β-trisilicon tetranitride (at 3 GPa) was studied in DFT (PBEsol), where its lattice constant a equals 7.616 Å, its lattice constant c equals 2.908 Å, its density equals 3.189 g/cm³, its mean distance to the nearest neighbour equals 1.735 Å, its shortest distance from N to its first shell of neighbours equals 1.732 Å and its longest distance from N to its first shell of neighbours equals 1.740 Å. In experiments on Si3N4 (β, P63/m) at ambient pressure, a = 7.607, c = 2.911 Å and the density is 3200 kg/m³.
Within rVV10, ZrPdS4 (P2/m) is found to have a lattice constant a of 5.664 Å, a lattice constant b of 3.670 Å, a lattice constant c of 6.045 Å, a density of 4.308 g/cm³, a mean distance to the nearest neighbour of 2.492 Å and a β of the conventional cell of 91.91 °.
ordered Zn0.5Hg0.5S0.5Se0.5 (P3m1) (at 0.5 GPa) was studied in r2SCAN meta-GGA, where its lattice constant a equals 4.075 Å, its lattice constant c equals 6.724 Å, its density equals 6.475 g/cm³, its mean distance to the nearest neighbour equals 2.416 Å, its shortest distance from Hg to its first shell of neighbours equals 2.553 Å and its longest distance from Hg to its first shell of neighbours equals 2.635 Å.
Within DFT (PBEsol), CuAu-type NiPt is found to have a lattice constant a of 2.682 Å, a lattice constant c of 3.567 Å, a density of 16.43 g/cm³ and a mean distance to the nearest neighbour of 2.603 Å.